{"compound": "Rb₃Ge₂H₄", "space_group": "C2/c", "method": "r2SCAN+rVV10", "NN Ge–H separation [angstrom]": 1.61, "NN Rb–H separation [angstrom]": 2.78}
{"compound": "Zr₂Mn₃Ge", "space_group": "C2/m", "method": "r²SCAN", "NN Zr–Ge separation [angstrom]": 3.00}
{"compound": "LiPbCu2Cl6", "space_group": "C2", "method": "r2SCAN+U+rVV10", "NN Cu–Cl separation [angstrom]": 2.22, "NN Li–Cl separation [angstrom]": 2.28, "NN Pb–Cl separation [angstrom]": 2.87}
{"compound": "Ba₃Sr₂Au", "space_group": "Immm", "method": "r²SCAN", "NN Ba–Au separation [angstrom]": 3.24, "NN Ba–Sr separation [angstrom]": 4.38}